We ran r²SCAN ΔSCF on r²SCAN+rVV10 geometries on a Cl atom (bonded to W; Cl-W 2.27 Å; one of 2 alike) of intact adsorbed WCl5 on Mo(110) surface with a 1/2 ML (2×1) oxygen overlayer in threefold sites (coverage 0.89 per nm²) (remark: not checked against measurements; partly dissociated, with a bond stretched by over 18%; at best metastable, as a reacted form is lower; may include a change of magnetic state) and found that its ΔBE(Cl 2p3/2) vs. Cl bonded to H in HCl(g) (adsorbate-free surface work function Φ added) is -4.38 eV and its electronic relaxation part of the work-function-corrected chlorine 2p3/2 XPS shift vs. Cl attached to H in HCl vapour (Φ of the adsorbate-free surface added) is -4.10 eV.
When Mg transport along the (10-12)/[1-210] symmetric tilt grain boundary in hexagonal close-packed Ru is calculated with r2SCAN (remark: this method missed its lab check), the E_a along [1-210], with any defect formation energy included is 3.71 eV and the E_a along [10-1-1], with any defect formation energy included is 4.17 eV.
When an intermediate of the gas-phase ligand exchange Ni(acac)2 + SiCl4 → Ni(acac)Cl + SiCl3OC(CH3)(CHC(CH3)(O)) (triplet, with both the old and the new bonds; acac: acetylacetonate) is calculated with ωB97X-D3(BJ), the additional inter-reactant Ni–Cl bond distance is 2.35 Å, the Ni-Cl Mayer bond order (extra bond between the reactants) is 0.52, the overall charge on the first reactant's atoms by Hirshfeld (stockholder) partitioning is 0.33 e and the spin density summed over the first reactant's atoms is 1.88.
When H at an interstitial site adjacent to vanadium on the Si site in 4H-SiC (space group P63mc, no. 186) (4H polytype, charge +1, spin 1/2, on the quasi-cubic site of Si, about C1 symmetry, nucleus: H with 1 C at 1.09 Å and 1 V at 1.85 Å, part of the defect, 1.85 Å from the atom with the most spin) is calculated with PBEsol on HSE06 geometries, the isotropic component of the ¹H hyperfine tensor is -3.96 MHz, the electron–nuclear dipolar coupling A_dip of ¹H (A∥ = A_iso + 2A_dip) is 11.5 MHz and the net unpaired spin inside the atomic Voronoi polyhedron is 0.030 electrons.
When the La–F complex (La_Hf–F_O) in baddeleyite-type HfO2 (charge 0, on the O site with 3 Hf at 2.04 to 2.14 Å, atom: Hf with 6 O at 2.05 to 2.16 Å and 1 F at 2.17 Å, 2.2 Å from the defect) is calculated with r2SCAN, the Hf Bader charge q (ground state) is 2.66 e and the Bader charge difference Δq of Hf (defective minus pristine crystal) is 0.01 e.
We ran r²SCAN+rVV10 on tetragonal P42/nmc Hf0.5Zr0.5O2 co-doped with Y on 6.25% of cation sites and Cl on 3.12% of anion sites (stress-free, one quasi-random Hf15Zr15Y2O62Cl2 cell) (remark: the tetragonal cell is distorted, and is tetragonal only on average) and found that its V per cation is 34.61 Å3.
When Al on Mg's site next to a vacancy of Mg in MgO (space group Fm-3m) (charge +1, spin 1, about C2v symmetry, nucleus: Mg with 6 O at 2.05 to 2.14 Å, 2.14 Å from the atom with the most spin, mean of 4 alike) is calculated with r²SCAN on HSE06 geometries (remark: the isotropic part lacks core polarization), the isotropic HFCC of magnesium-25 is 1.04 MHz and the anisotropic ²⁵Mg hyperfine coupling constant b (A∥ = a + 2b) is -0.07 MHz.
When the band of the Mo-O stretch of O bonded to two Al and Mo (mixed with the Al-O stretch of OH bonded to two Al; Al-O stretch of O bonded to two Al and Mo; one mode per cell) at the reacting site after the step O-H* + MoOCl4 → O-MoOCl3* + HCl on hydroxylated α-Al2O3(0001) surface with 15.3 bridging OH groups per nm² (1.4 nm² cell) is calculated with PBEsol (remark: not checked against measurements; the product may have lower forms; less sure, as it couples to atoms that were held), the I_IR per cell (E ⊥ surface) is 89 km/mol.